According to PET-MAD-S 1.6 (machine-learned potential), the BAlAsBi (11-20) surface (space group R3m) (3.9 Å thick film) has a surface energy per unit area of 0.63 J m⁻². According to LDA, the SnSiO4 (100) surface (space group P-42_1m) (4.5 Å thick film) (remark: doubtful: it includes the strain energy of another functional's geometry) has a surface energy per unit area of 1.08 J m⁻². At the r2SCAN level, the GeSi2C2Sn (010) surface (space group Cm) (6.9 Å thick film) (remark: doubtful: it includes the strain energy of another functional's geometry) shows a surface energy per unit area of 1.32 J m⁻². According to BLYP, the TiNbO4 (100) surface (space group I-4m2) (3.9 Å thick film) (remark: doubtful: it includes the strain energy of another functional's geometry) has a surface energy per unit area of 0.47 J m⁻². According to PBE, the NiAl3 (010) surface (space group Pnma) (11.1 Å thick film) has a surface energy per unit area of 1.52 J m⁻². According to PBEsol, the orthorhombic PtSi (010) surface (5.4 Å thick film) has a surface energy per unit area of 1.70 J m⁻². According to PET-OMAD-S (machine-learned potential), the monoclinic Cu2SnS3 (010) surface (17.5 Å thick film) has a surface energy per unit area of 0.44 J m⁻². According to SevenNet-0 (machine-learned potential), the TiWN (11-20) surface (space group P3m1) (6.0 Å thick film) has a surface energy per unit area of 2.37 J m⁻².